Computed values

crystal & space group & case & theory & remark & surface energy per unit area [J/m2] \\
\hline
Ga$_{2}$ZnPdSr & I$\bar{4}$m2, no. 119 & (100) face, 8.7 Å thin film & BEEF-vdW & doubtful: it includes the strain energy of another functional's geometry & 0.81 \\
Al$_{3}$Pd$_{2}$RhZr$_{3}$ & P$\bar{6}$2m, no. 189 & (10$\bar{1}$0) face, 12.4 Å thin film & r2SCAN+rVV10 & doubtful: it includes the strain energy of another functional's geometry & 2.23 \\
ZnCuMg$_{6}$ & I4/mmm, no. 139 & (100) face, 8.8 Å thin film & DFT-r2SCAN & - & 0.84 \\
Sn$_{2}$AuNi$_{2}$ & P3m1, no. 156 & (11$\bar{2}$0) face, 4.3 Å thin film & r2SCAN+rVV10 & - & 1.21 \\